Calculated properties

According to rev-vdW-DF2, the band of the Ru-C stretch of CH bonded to two C and Ru (mixed with the skeletal bend at CH bonded to two C and Ru; one mode per cell) at the reacting site after the step Ru(chd)(CO)3 → Ru(chd)(CO)2* + CO (chd = 1,3-cyclohexadiene) on α-cristobalite SiO2(101) surface with 4.9 single silanol groups per nm² (1.6 nm² surface cell) (remark: the product may have lower forms) has an average length of the bonds undergoing the stretching vibration of 2.133 Å.